1. CaFe2O4-type BaLa2O4, (100) surface: DFT (r2SCAN) surface energy 0.79 J/m2
2. ordered NiSb0.5As0.5 [P-6m2], spin-orbit: if heavy: the Boltzmann equation for a metal (r²SCAN, scaled by Ziman's formula, with PBEsol's spin-orbit correction) phonon-limited resistivity at 77 K by Ziman's formula in r2SCAN, with any correction for spin-orbit coupling 2.51 μΩ cm
3. ordered AlTe0.5Se0.5 [R3m]: hybrid DFT (HSE06) calculated least direct gap 2.06 eV
4. AlIrO6Te [P42nm]: hybrid DFT (HSE06) net moment 0.00 μB/atom
5. OZn [P42/mnm]: hybrid DFT (HSE06) calculated band gap 2.53 eV; vs lab value: OZn (phase not stated): band gap = 3.44 eV (low temperature, low-temperature optical spectroscopy)
6. F3PbTl [Pnma]: an optimally tuned hybrid (PBE-based) tuned share of exact exchange at short range 34.9 %, spread of the Wannier function that it's tuned on 2.01 Å²
7. LiAsTe2 [R-3]: DFT (r2SCAN) shear modulus 8 GPa, Young's modulus 20 GPa
8. Be2Cu [Fd-3m]: r²SCAN+rVV10 density 5.14 g/cm³, energy above competing phases -32 meV/atom, cohesive energy 4.11 eV/atom, states at Fermi level 0.14 per eV per atom